Simulation summary

F1 Ti1 [P6_3mc], under an applied pressure of 10 GPa by PBE (remark: doubtful: it includes the strain energy of another functional's geometry) → enthalpy relative to the P42/mmc structure -145.5 meV/atom